Computed values

The (11-20) surface of SrMg2CO (space group P3m1) (3.7 Å film) was studied in vdW-DF-cx (remark: doubtful: the gap is so narrow that the bands may be crossed or inverted), where its calculated band-gap energy equals 0.05 eV.
AlN(110) surface (space group F-43m) (film thickness 6.2 Å) was studied in r2SCAN, where its electron affinity χ equals 3.01 eV. Measurements on AlN (phase not stated) find an electron affinity of 1.9 eV (clean surface, approximate).